{"compound": "slab model of the orthorhombic Pca21 HfO2 (100) surface (free-standing, 8 cation layers)", "system": "polar axis c, with 2 × (O replaced by 2 F) on each face per 25 Å² cell", "method": "r²SCAN+rVV10", "remark": "not checked against measurements", "polar displacement ratio u_mid/u_bulk (mid-film component along u_bulk) [%]": 100, "abs. IP polar displacement, cations vs. anions, film center [Å]": 0.289, "absolute value of the out-of-plane polar displacement u_OOP (cations relative to anions, slab centre) [Å]": 0.000}